Calculations on monoclinic Zr<sub>2</sub>ScFe<sub>3</sub>Pt<sub>6</sub> (space group C2/m) with DFT (LDA) (remark: doubtful: it includes the strain energy of another functional's geometry) yield an energy of formation of -0.73 eV/atom. Calculations on orthorhombic Sr<sub>2</sub>CuSi (space group Amm2) with LAK (remark: doubtful: it includes the strain energy of another functional's geometry) yield an energy of formation of -0.24 eV/atom. Calculations on Cu2ZnTiS4 (space group I-42m) with DFT (r2SCAN) yield an energy of formation of -0.92 eV/atom. Calculations on Pb4SSeTe2 (space group R3m) with MACE-MPA-0 (machine-learned potential) yield an energy of formation of -0.48 eV/atom. Calculations on trigonal TaMo<sub>2</sub>Si<sub>2</sub>C<sub>5</sub> (space group P3m1) with DFT (LDA) yield an energy of formation of 0.18 eV/atom. With DFT-PBEsol, we obtain for tetragonal Ag<sub>3</sub>CuCl<sub>4</sub> (space group I-42m) an energy of formation of -0.41 eV/atom. With DFT (LDA), we obtain for Zn2Si2P2SbAs (space group C2) an energy of formation of -0.15 eV/atom. With PET-OMAD-S (machine-learned potential), we obtain for rhombohedral Mg<sub>2</sub>Cd<sub>2</sub>HgTe<sub>5</sub> (space group R3m) an energy of formation of -0.51 eV/atom.